DFT-r2SCAN gives an O vacancy near the interface of amorphous SiO2 on amorphous InGaZnO4 (3.1 Å into the amorphous InGaZnO4 from interface 2) (remark: one site in one model; a metastable level in HSE06; the glass itself may hold the carrier; the same calculation in HSE06 missed its lab check) a (+1/0) charge transition level above the VBM of amorphous InGaZnO$_{4}$ of 1.42 eV.
DFT-r2SCAN predicts that O-deficient site (V_O) with added N close to the a-Al$_{2}$O$_{3}$/a-InGaZnO$_{4}$ interface (2.4 angstroms inside the InGaZnO$_{4}$ (amorphous) from interface 1) (remark: one site in one model; a metastable level in HSE06; the glass itself may hold the carrier; the same calculation in HSE06 missed its lab check) has a (0/-1) charge transition level above the VBM of amorphous InGaZnO$_{4}$ of 0.87 eV.